Simulation summary

When Cu2HgSnTe4 (Pmn21) is calculated with r2SCAN+rVV10, the average surface energy of the equilibrium crystal shape is 0.38 J/m^2, the dominant facet family's share of the equilibrium crystal shape (ECS) area is 44 %, the flatness of the crystal's equilibrium form is 1.3, the elongation of the equilibrium morphology is 1.24, the Wulff crystal sphericity is 0.90 and the formation energy of a 5 nm nanoparticle is -0.063 eV/atom.
We ran r2SCAN on orthorhombic perovskite lanthanum scandate and found that its average surface energy of the equilibrium crystal shape is 1.28 J/m^2, its dominant facet family's share of the equilibrium crystal shape (ECS) area is 59 %, its flatness of the crystal's equilibrium form is 1.02, its elongation of the equilibrium morphology is 1.02, its Wulff crystal sphericity is 0.93 and its formation energy of a 5 nm nanoparticle is -3.696 eV/atom.
When NaCuZnIn₂Te₅ (#19) is calculated with r2SCAN (remark: with most of the surface rearranged), the average surface energy of the equilibrium crystal shape is 0.30 J/m^2, the dominant facet family's share of the equilibrium crystal shape (ECS) area is 19 %, the flatness of the crystal's equilibrium form is 1.02, the elongation of the equilibrium morphology is 1.11, the Wulff crystal sphericity is 0.93 and the formation energy of a 5 nm nanoparticle is -0.457 eV/atom.
We ran r2SCAN+rVV10 on CsHf₁₂In₃Bi₃ (#164) and found that its average surface energy of the equilibrium crystal shape is 0.40 J/m^2, its dominant facet family's share of the equilibrium crystal shape (ECS) area is 82 %, its flatness of the crystal's equilibrium form is 8.27, its elongation of the equilibrium morphology is 1 and its Wulff crystal sphericity is 0.48.
We ran r2SCAN+rVV10 on CsTi₁₈B₁₈O₆N₆ (#189) and found that its average surface energy of the equilibrium crystal shape is 0.98 J/m^2, its dominant facet family's share of the equilibrium crystal shape (ECS) area is 75 %, its flatness of the crystal's equilibrium form is 5.95, its elongation of the equilibrium morphology is 1, its Wulff crystal sphericity is 0.57 and its formation energy of a 5 nm nanoparticle is -1.612 eV/atom.
We ran r2SCAN on Nb₄W₅ (#229) and found that its average surface energy of the equilibrium crystal shape is 2.92 J/m^2, its flatness of the crystal's equilibrium form is 1, its elongation of the equilibrium morphology is 1, its Wulff crystal sphericity is 0.94 and its formation energy of a 5 nm nanoparticle is 0.347 eV/atom.
When SnMoO4 (Pnma) is calculated with r2SCAN, the average surface energy of the equilibrium crystal shape is 0.16 J/m^2, the dominant facet family's share of the equilibrium crystal shape (ECS) area is 79 %, the flatness of the crystal's equilibrium form is 1.15, the elongation of the equilibrium morphology is 2.82 and the formation energy of a 5 nm nanoparticle is -1.854 eV/atom.
We ran r2SCAN on Hf₂ZnGeSi₂Se (#129) and found that its average surface energy of the equilibrium crystal shape is 0.61 J/m^2, its dominant facet family's share of the equilibrium crystal shape (ECS) area is 66 %, its flatness of the crystal's equilibrium form is 4.44, its elongation of the equilibrium morphology is 1, its Wulff crystal sphericity is 0.66 and its formation energy of a 5 nm nanoparticle is -0.552 eV/atom.
We ran r2SCAN+rVV10 on PrC₁₂Br₂ (#67) (remark: with most of the surface rearranged) and found that its average surface energy of the equilibrium crystal shape is 0.39 J/m^2, its dominant facet family's share of the equilibrium crystal shape (ECS) area is 84 %, its flatness of the crystal's equilibrium form is 12.94, its elongation of the equilibrium morphology is 1.23 and its Wulff crystal sphericity is 0.37.
We ran r2SCAN on CsTa₁₂W₁₄Sb₄ (#123) and found that its average surface energy of the equilibrium crystal shape is 0.60 J/m^2, its dominant facet family's share of the equilibrium crystal shape (ECS) area is 80 %, its flatness of the crystal's equilibrium form is 8.07, its elongation of the equilibrium morphology is 1 and its formation energy of a 5 nm nanoparticle is 0.052 eV/atom.
When Hf₂BTe (#194) is calculated with r2SCAN, the average surface energy of the equilibrium crystal shape is 1.35 J/m^2, the dominant facet family's share of the equilibrium crystal shape (ECS) area is 41 %, the flatness of the crystal's equilibrium form is 1.25, the elongation of the equilibrium morphology is 1, the Wulff crystal sphericity is 0.91 and the formation energy of a 5 nm nanoparticle is -0.657 eV/atom.
When Ta₂₆W₃Bi (#123) is calculated with r2SCAN+rVV10, the average surface energy of the equilibrium crystal shape is 0.71 J/m^2, the dominant facet family's share of the equilibrium crystal shape (ECS) area is 83 %, the flatness of the crystal's equilibrium form is 9.03, the elongation of the equilibrium morphology is 1 and the Wulff crystal sphericity is 0.46.
When Cu₃Al₅As₂Se₆ (#217) is calculated with r2SCAN+rVV10, the average surface energy of the equilibrium crystal shape is 0.69 J/m^2, the dominant facet family's share of the equilibrium crystal shape (ECS) area is 99 %, the flatness of the crystal's equilibrium form is 1, the elongation of the equilibrium morphology is 1, the Wulff crystal sphericity is 0.91 and the formation energy of a 5 nm nanoparticle is -0.580 eV/atom.
We ran r2SCAN+U+rVV10 on gallium ferrite (#148) (face: (3 -1 4)) and found that its average surface energy of the equilibrium crystal shape is 1.66 J/m^2, its dominant facet family's share of the equilibrium crystal shape (ECS) area is 29 %, its flatness of the crystal's equilibrium form is 1.11, its elongation of the equilibrium morphology is 1, its Wulff crystal sphericity is 0.95 and its formation energy of a 5 nm nanoparticle is -1.786 eV/atom.
We ran r2SCAN on Na₃Ru₄O₁₂ (#148) and found that its average surface energy of the equilibrium crystal shape is 0.47 J/m^2, its dominant facet family's share of the equilibrium crystal shape (ECS) area is 28 %, its flatness of the crystal's equilibrium form is 1.72, its elongation of the equilibrium morphology is 1, its Wulff crystal sphericity is 0.90 and its formation energy of a 5 nm nanoparticle is -1.238 eV/atom.
When La₆TaO₁₂ (#148) is calculated with r2SCAN, the average surface energy of the equilibrium crystal shape is 0.66 J/m^2, the dominant facet family's share of the equilibrium crystal shape (ECS) area is 75 %, the flatness of the crystal's equilibrium form is 1, the elongation of the equilibrium morphology is 1.11, the Wulff crystal sphericity is 0.86 and the formation energy of a 5 nm nanoparticle is -3.434 eV/atom.